LDA run on cubic rocksalt (B1) Zn₀.₆₇Mg₀.₃₃O doped with scandium on 12.5% of the cation sites, charge-balanced by vacancies on 6.25% of the cation sites, zero pressure, one Zn₂₃Mg₁₆Sc₆O₄₈ SQS (remark: the same calculation in HSE06 missed its lab check) finished: calculated band gap (counting any defect levels) = 2.30 eV
HSE06 on r2SCAN+rVV10 geometries run on N/F anion-codoped Pca21 Hf₀.₅Zr₀.₅O₂, N on 3.12% and F on 3.12% of the anion sublattice, unstressed, one Hf₁₆Zr₁₆O₆₀N₂F₂ SQS, +P to −P along the lowest unconstrained path located, 32 f.u. switched finished: calculated band gap (at the transition state) = 5.16 eV
HSE06 on r2SCAN+rVV10 geometries run on zinc blende Al₀.₆₇Sc₀.₃₃N co-doped with 8.33% Zn and 8.33% Hf on the cation sites, zero pressure, one Al₂₄Sc₁₆Hf₄Zn₄N₄₈ SQS (remark: this method missed its lab check) finished: calculated band gap (counting any defect levels) = 2.92 eV
HSE06 on r2SCAN+rVV10 geometries run on w-AlN with 4.17% of the anion sites occupied by C and 4.17% by O, unstrained Al₄₈C₂N₄₄O₂ supercell (remark: this method missed its lab check) finished: calculated band gap (counting any defect levels) = 4.78 eV
HSE06 on r2SCAN+rVV10 geometries run on Ga:ZrO₂ in the antipolar Pbca phase, 12.5 cation% Ga, with compensating V_O on 3.12% of O sites, epitaxial constraint: polar phase (001), biaxial strain 0%, orientation of lowest energy for this phase, 1 SQS, Zr₂₈Ga₄O₆₂ (remark: not checked against measurements) finished: calculated band gap (counting any defect levels) = 5.26 eV
HSE06 on r2SCAN+rVV10 geometries run on non-polar orthorhombic HfO₂ (space group Pbcn) doped with 6.25 cat.% Sn, epitaxial constraint: polar phase (001), biaxial strain +2%, orientation of lowest energy for this phase, 1 SQS, Hf₃₀Sn₂O₆₄ (remark: not checked against measurements) finished: calculated band gap (counting any defect levels) = 5.51 eV
HSE06 on r2SCAN+rVV10 geometries run on bilayer of GaSe-type GaInSe2 (Se-Ga-In-Se from the bottom) in AbbA CbbC stacking, stacking notation starts at the bottom, capitals mark anions (remark: not checked against measurements) finished: calculated band gap = 1.84 eV
HSE06 on r2SCAN+rVV10 geometries run on rock salt GaN with Zn on 12.5% of the cation sites and Sn on 12.5% of the cation sites, stress-free, one quasi-random Ga36Zn6Sn6N48 cell (remark: this method missed its lab check) finished: calculated band gap (counting any defect levels) = 1.53 eV